Task: estimate the PBEsol + Landauer transport result for the B-decorated Σ3(111)/[11̄0] coherent twin GB in fcc-Rh (at interstitial sites, 3.2 atoms nm⁻² of solute) (remark: the same calculation in r2SCAN missed its lab check on pure metals' clean boundaries; the solute hardly binds there; the solute's site lies off the boundary plane; may not be converged).
Answer: ΔRA relative to the clean boundary 0.072 fΩ m², resistance–area product (RA) 0.150 fΩ m², mean electron reflectivity 24.8 % and Landauer conductance per unit cross-sectional area 1.656 ×10¹⁵ S/m²

Task: estimate the PBEsol + Landauer transport result for Al at the Σ5 (210)[001] symmetric tilt grain boundary in fcc Cu (substituting for Cu, 7.0 solute atoms per nm²) (remark: the same calculation in r2SCAN missed its lab check on pure metals' clean boundaries; may not be converged).
Answer: ΔRA relative to the clean boundary 0.053 fΩ m², resistance–area product (RA) 0.192 fΩ m², mean electron reflectivity 18.2 % and Landauer conductance per unit cross-sectional area 0.9484 ×10¹⁵ S/m²

Task: estimate the LAK + Landauer transport result for interstitial F at the asymmetric 70° grain boundary (10 -6 -4 1)/(8 -6 -2 -9) in hcp Ru (site ranked 2 of 79 from the most stable by a learned potential, 0.99 solute atoms per nm²) (remark: the same calculation in r2SCAN missed its lab check on pure metals' clean boundaries).
Answer: ΔRA relative to the clean boundary 0.153 fΩ m², resistance–area product (RA) 0.918 fΩ m², mean electron reflectance with the (10 6̄ 4̄ 1) grain as the incident side 56.6 %, mean electron reflectance with the (8 6̄ 2̄ 9̄) grain as the incident side 61.8 % and Landauer conductance per unit cross-sectional area 0.6449 ×10¹⁵ S/m²

Q: What does r2SCAN + Landauer transport give for phosphorus at a Σ19 [11̄0](116) symmetrical tilt grain boundary in body-centered cubic molybdenum (taking the place of molybdenum atoms, 3.27 solute atoms per square nanometre) (remark: this method missed its lab check on pure metals' clean boundaries; may not be converged)?
A: The ΔRA relative to the clean boundary is 0.165 fΩ m², the resistance–area product (RA) is 1.02 fΩ m², the mean electron reflectivity is 55.7 % and the Landauer conductance per unit cross-sectional area is 0.5486 ×10¹⁵ S/m².

Q: What does PBEsol + Landauer transport give for a C11b MoSi₂ bicrystal with Mn-for-Si substitution at its (112)[11̄0] symmetric tilt boundary (areal solute density 1.22 atoms/nm²) (remark: the same calculation in r2SCAN missed its lab check on pure metals' clean boundaries; the functionals differ widely on the added resistance; what a magnetic solute adds depends strongly on the functional; the functionals differ on the solute's moment; may not be converged; sensitive to the cell, as the crystal has few channels)?
A: The ΔRA relative to the clean boundary is 9.3 fΩ m², the resistance–area product (RA) is 23.0 fΩ m², the mean electron reflectivity is 76.9 % and the Landauer conductance per unit cross-sectional area is 0.03339 ×10¹⁵ S/m².

Q: What does PBEsol + Landauer transport give for interstitial C at the Σ3 (111)[11̄0] STGB in CsCl-structured RuAl (areal solute density 3.24 atoms/nm²) (remark: the same calculation in r2SCAN missed its lab check on pure metals' clean boundaries; the solute hardly binds there; the solute's site lies off the boundary plane; the functionals differ widely on the added resistance; may not be converged)?
A: The ΔRA relative to the clean boundary is -0.030 fΩ m², the resistance–area product (RA) is 1.47 fΩ m², the mean electron reflectivity is 67.1 % and the Landauer conductance per unit cross-sectional area is 0.4565 ×10¹⁵ S/m².

Task: estimate the PBEsol + Landauer transport result for the Ti-decorated Σ3(111)/[11̄0] coherent twin GB in fcc-Ir (taking the place of iridium atoms, 3.12 solute atoms per square nanometre) (remark: the same calculation in r2SCAN missed its lab check on pure metals' clean boundaries; may not be converged).
Answer: ΔRA relative to the clean boundary 0.236 fΩ m², resistance–area product (RA) 0.333 fΩ m², mean electron reflectivity 38.9 % and Landauer conductance per unit cross-sectional area 1.168 ×10¹⁵ S/m²

Q: What does r2SCAN + Landauer transport give for Σ3 (111)[11̄0] symmetric tilt grain boundary of CsCl-structured NiAl with substitutional Ni on Al sites (areal solute density 3.52 atoms/nm²) (remark: this method missed its lab check on pure metals' clean boundaries; may not be converged)?
A: The ΔRA relative to the clean boundary is 0.367 fΩ m², the resistance–area product (RA) is 1.07 fΩ m², the mean electron reflectivity is 53.5 % and the Landauer conductance per unit cross-sectional area is 0.5015 ×10¹⁵ S/m².